[DFT-PBE] tetragonal BeSe2Zn (I-42d, No. 122), (110) slab, film thickness 7.8 Å: average distance from each atom to its closest neighbor = 2.259 angstrom, geometric slab thickness excluding atomic radii = 6.354 angstrom, shortest interatomic distance = 2.165 angstrom
[DFT-r2SCAN] monoclinic Mo3Se2Te6W (Pm, No. 6) (remark: doubtful: it includes the strain energy of another functional's geometry): E_f = -0.37 eV atom⁻¹
[PBE0@PBE] tetragonal Cs2O8RbTa (I-42m, No. 121): computed Eg = 6.70 eV
[EAM (force field)] θ-Al2Cu (I4/mcm, No. 140), (100) slab, film thickness 8.9 Å: γ_surf = 1.14 J/m^2
[GFN1-xTB (tight binding)] cubic Al6BGaP8 (F-43m, No. 216): longitudinal acoustic velocity (polycrystalline average) = 7.119 km/s, transverse acoustic velocity vT in polycrystalline form = 3.869 km/s, Debye temperature from elastic constants = 470.5 K
[PW91] marcasite-type FeP2 (Pnnm), (010) surface, 14.1 Å film (remark: doubtful): ionization potential (IP) = 5.24 eV
[DFT-PBE] cubic Na3Sb, (110) slab, film thickness 5.3 Å: electron affinity = 2.71 eV [experimental value: Na3Sb (hexagonal, P63/mmc): electron affinity = 2.5 eV (n-type)]
[DFT-PBE] orthorhombic O4SiTi (Cmmm, No. 65), (100) slab, film thickness 6.2 Å: computed lowest direct bandgap = 3.484 eV